First-principles data

vacuum-separated Hf<sub>0.5</sub>Zr<sub>0.5</sub>O<sub>2</sub> (-111) slab containing 6 cation layers and constructed from the monoclinic structure (space group P21/c), Hf and Zr in alternate planes, with 2 H2O taken up on each face, doped with 1 Ti for Hf per 44 Å² cell, dopants in the second cation layer at the face with the higher vacuum level before doping by LDA on r2SCAN+rVV10 geometries (remark: the same calculation in r2SCAN+rVV10 missed its lab check) -> Ti segregation energy relative to the film centre (negative if favourable) -0.031 eV per Ti
vacuum-separated ZrO<sub>2</sub> (-111) slab containing 6 cation layers and constructed from the monoclinic structure (space group P21/c), with 2 H2O taken up on each face, doped with 1 Ti for Zr per 44 Å² cell, dopants in the outermost cation layer by one-shot HSE06 on r2SCAN+rVV10 orbitals and geometries (remark: the same calculation in r2SCAN+rVV10 missed its lab check) -> Ti segregation energy relative to the film centre (negative if favourable) -0.205 eV per Ti